DFT results

HSE06 ΔSCF on r²SCAN geometries gives the Ti-Al pair (Ti_Si–Al_Si) in beta-trisilicon tetranitride (charge -1, atom: Ti with 4 N at 1.83 to 1.90 Å, part of the defect) (remark: such values missed their lab check, which had only other elements) a ΔEB(Ti 2p) relative to Ti_Si (q = 0) of -0.73 eV. PBEsol ΔSCF on r²SCAN geometries gives the Ti-F pair (Ti_Si–F_C) in 4H-carborundum (4H polytype, charge -1, on the C site with 4 Si at 1.89 Å and the Si site with 4 C at 1.89 to 1.90 Å, atom: Ti with 3 C at 2.00 to 2.13 Å and 1 F at 2.04 Å, part of the defect) (remark: such values missed their lab check, which had only other elements; less sure, as charge may have moved towards the hole) a ΔEB(Ti 2p) relative to Ti_Si (q = 0) of -0.95 eV. LAK ΔSCF on r²SCAN geometries predicts that a Ti atom (bonded to 1 O at 2.03 Å, 1 H at 2.06 Å, 1 C at 2.13 Å and 3 Al at 2.71 to 3.05 Å; bonded to the added H; in the electrode's outer plane) at interstitial H (1.8 Å into the monoclinic HfO2(001) from the electrode's outer plane) in a stack of metal-insulator-metal stack (monoclinic HfO2(001), Ti3AlC(001) electrodes) (remark: atoms' shifts narrowly missed their lab check; one small model of the interface; the stack's own moments are left out) has a Ti 2p binding energy shift with respect to the same atom without the defect of 0.02 eV. PBEsol ΔSCF on r²SCAN geometries predicts that a Ti atom (bonded to 4 O at 1.82 to 2.06 Å and 1 N at 1.95 Å; bonded to the added O; 1.9 Å into the amorphous Ta2O5 from the electrode's outer plane) at interstitial O (1.8 Å into the amorphous Ta2O5 from the electrode's outer plane) in a stack of TiN(001)/a-Ta2O5/TiN(001) stack with 5.2 extra O atoms per nm² (remark: atoms' shifts narrowly missed their lab check; one small model of the interface; includes a wider rearrangement of the stack; atoms move off their sites; a final state screened by an electron from the metal, up to 1 eV under the poorly screened one) has a Ti 2p binding energy shift with respect to the same atom without the defect of 0.38 eV, an initial-state contribution to the Ti 2p core-level shift relative to the same atom without the defect of 0.14 eV and a Ti 2p chemical shift due to final-state effects, relative to the same atom in the defect-free system of 0.24 eV. r²SCAN ΔSCF gives the Ti-C pair (Ti_Zr–C_O) in monoclinic zirconium(IV) oxide [P2_1/c] (charge +2, on the O site with 3 Zr at 2.05 to 2.16 Å, atom: Ti with 6 O at 1.95 to 2.34 Å and 1 C at 1.98 Å, part of the defect) (remark: such values missed their lab check, which had only other elements) a ΔEB(Ti 2p) relative to Ti_Zr (q = 0) of -1.12 eV, an initial-state contribution to the Ti 2p core-level shift relative to substitutional Ti on the Zr site in charge state 0 of -1.17 eV and a final-state contribution to the Ti 2p core-level shift relative to Ti on the Zr site in charge state 0 of 0.05 eV. r²SCAN ΔSCF predicts that a Ti atom (bonded to 3 N at 1.99 to 2.08 Å, 2 O at 2.17 to 2.27 Å and 1 Cl at 2.45 Å; bonded to the added Cl; in the electrode's outer plane that the polarization points towards) at interstitial Cl (1.5 Å into the orthorhombic Hf0.5Zr0.5O2 from the electrode's outer plane that the polarization points towards) in a stack of orthorhombic Hf0.5Zr0.5O2 between TiN(111) electrodes with 5.6 more O per nm² (remark: atoms' shifts narrowly missed their lab check; one small model of the interface; the oxide has a head-to-head domain wall; includes a wider rearrangement of the stack; atoms move off their sites) has a Ti 2p binding energy shift with respect to the same atom without the defect of -0.33 eV.